Calculated properties

Crystal  Space group  Theory  Result
MgCdScGa3O8  R3m  SevenNet-l3i5 (machine-learned potential)  min. optical phonon freq. at Γ (imag. as negative) 111.4 cm-1
MgI₂ (magnesium iodide)  No. 186  PBE+D3(BJ)  min. optical phonon freq. at Γ (imag. as negative) 18.35 cm-1; direction-averaged optical dielectric constant 4.347; long-wavelength refractive index n∞ averaged over polarisation directions 2.085; signed birefringence (nε − nω) -0.118